First-principles data

CdVO$_{2}$(PO$_{4}$) (#1) by TASK -> calculated excess of the least direct gap over the band gap in TASK 0.06 eV
CdZn$_{3}$N$_{2}$Cl$_{2}$ (#7) by TASK -> calculated excess of the least direct gap over the band gap in TASK 0.00 eV
Ge$_{2}$P$_{2}$S$_{6}$ (#14) by TASK -> calculated excess of the least direct gap over the band gap in TASK 0.22 eV
AgCN (#160) by TASK -> calculated excess of the least direct gap over the band gap in TASK 0.58 eV